Computed values

tungsten diselenide, ultrathin sheet by HSE → E_vac − E_CBM 3.2 eV
chalcopyrite zinc tin arsenide(110) surface (I-42d), 4.1 Å film by PW91 → E_vac − E_CBM 4.1 eV
ordered Sb2Se0.5S2.5 (Cm), ultrathin sheet, 3 layers by PBE0@PBE (remark: doubtful) → E_vac − E_CBM 4.5 eV
insoluble anhydrite (calcium sulphate), (100)-oriented surface, 10.5 Å film by PBEsol+D3(BJ) → E_vac − E_CBM 1.7 eV
Sb2S3 (C2/m), sheet, 3 layers by PBEsol+D3(BJ) → E_vac − E_CBM 5.0 eV
ordered In0.5Ga0.5S (P-3m1), ultrathin sheet, 1 layer by DFT-LDA (remark: doubtful) → E_vac − E_CBM 4.9 eV
wurtzite gallium antimonide(11-20) surface (P63mc), 10.8 Å film by HSE06@PBE → E_vac − E_CBM 3.6 eV [lab value: GaSb (F-43m): electron affinity = 4.06 eV (approximate value)]
indium monotelluride (P63/mmc), ultrathin sheet, 3 layers by r²SCAN → E_vac − E_CBM 4.2 eV